Computed values

benitoite (BaTiSi3O9), v_O^0 defect (2-fold site), 28-atom supercell, referenced to the pure elements | MACE-MPA-0+D3(BJ) (machine-learned potential) | formation energy 6.2 eV
ordered Si0.5Ge0.25Sn0.25 (R3m), v_Ge^0 defect, 28-atom supercell, referenced to the pure elements | PET-MAD-S 1.6 (machine-learned potential) | formation energy 1.3 eV
In5Ga2AlSb8 (Amm2), neutral In-on-Sb antisite (next to 2 Ga and 2 In), 32-atom cell, from the pure elements | DFT-PBE | formation energy 1.2 eV
rhombohedral Sb (R-3m), neutral B interstitial, 32-atom cell, from the pure elements | DFT-r2SCAN (remark: doubtful: it includes the strain energy of another functional's geometry) | formation energy 2.9 eV
6H-SiC, v_C^0 defect (site 2 of 3), C-rich environment, 48 atoms per supercell | DFT-PBEsol | formation energy 4.0 eV
LuIn2GaO6 (R3), v_Ga^0 defect, 40-atom supercell, referenced to the pure elements | MACE-MPA-0 (machine-learned potential) | formation energy 8.6 eV
Pb5Sn2S4Se3 (C2), Pb_i^0 defect, 28-atom supercell, referenced to the pure elements | DFT-PBEsol | formation energy 2.3 eV
ordered W0.375Mo0.625N (Cm), W_Mo^0 defect (site 3 of 3), 32-atom supercell, referenced to the pure elements | PET-OMat-S (machine-learned potential) | formation energy 0.4 eV